Simulation summary

r2SCAN predicts that trigonal zirconium niobium aluminum carbide Zr3NbAl2C2 [P-3m1, #164] (P-3m1 order with 0% unlike pairs) has a volume of 16.6 Å³/atom. r2SCAN gives trigonal ZrSiC2 [P3m1, #156] (+1.5% biaxial strain in the (0001) plane, other dimensions held) a mean electron mass of 0.35 m_e. PBEsol gives orthorhombic ordered In0.8Ga0.2P0.6As0.4 [Imm2, #44] an onset of strong absorption (10 per μm) of 1.762 eV, a reflectance at 589 nm of 42.01 %, a refractive index at 589 nm of 4.316, an extinction coefficient at 589 nm of 1.229, a refractive index at 193 nm of 1.083 and an extinction coefficient at 193 nm of 2.481. PET-MAD-S 1.6 (machine-learned potential) predicts that tetragonal Ag2MgSiO4 [I-4, #82] has a volume of 13.0 Å³/atom. r2SCAN gives AsIn2AlO6 [R3] a hole mass (harmonic mean over directions) of 2.114 m_e. LDA gives triclinic C16H12N8Se2 [P-1, #2] (at 4.5 GPa) (remark: doubtful) a mean electron mass of 3.51 m_e. r2SCAN+rVV10 predicts that trigonal TiPt2SSe5 [P3m1, #156] has a volume of 21.5 Å³/atom. PBEsol gives trigonal Fe2In3 intermetallic [P-3m1, #164] a density of 8.295 g/cm³, a mean distance to the nearest neighbour of 2.576 Å, a lattice constant a of 4.439 Å, a lattice constant c of 5.352 Å and a mean distance from the In site to its first shell of neighbours of 2.893 Å.